amorphous HfO₂ with 6.7×10¹⁴ OH/cm², reaction MoCl5 → MoCl4* + Cl* at a full inhibitor layer of acetylacetone (enol) (bound by Hacac + OH* → C5H7O2* + H2O; 3.3 per nm²), A = 1.19 nm² per cell | rev-vdW-DF2//r²SCAN+rVV10 (remark: not checked against measurements; in the adsorbed product the ligand only bridges to the surface; one patch of a glass that a learned potential made) | adsorbed-product state energy with respect to the isolated reactants: 0.67 eV
amorphous SiO2 with 4.1 OH per nm², bis(hexafluoroacetylacetonato)copper adsorbed, 2.90 nm² cell | HSE06-D3(BJ)//r²SCAN+rVV10 (remark: not checked against measurements; one patch of a glass that a learned potential made; the slab has a lower form) | molecular adsorption energy (negative if bound): -1.27 eV
H/Ru(0001) (θ = 1 ML, fcc hollows), MoOCl4 adsorbed, A = 1.01 nm² per cell | r²SCAN+rVV10 (remark: not checked against measurements; crowded by its periodic images; the adsorbed molecule is an ion) | molecular adsorption energy (negative if bound): -1.02 eV
pristine TiN(100), reaction [C8H18O3P]* + Mo(CO)6 → [C8H18O3P]Mo(CO)5* + CO at a full inhibitor layer of octylphosphonic acid (bound by OctPO3H2 → PC8H18O3* + ½ H2; 5.0 per nm²), less one molecule per cell,, supercell area 1.78 nm², p_gas = 10 Pa | transition-state theory on optB88-vdW//r²SCAN+rVV10 (remark: not checked against measurements; from a constrained structure, not a true saddle; with estimated vibrations) | Arrhenius activation energy of the reaction from the adsorbed state at 250 °C: 3.64 eV | log10 of the rate constant from the adsorbed state in s⁻¹ at 250 °C: -24.5 | log10 of the reactive sticking probability at 250 °C: -35.3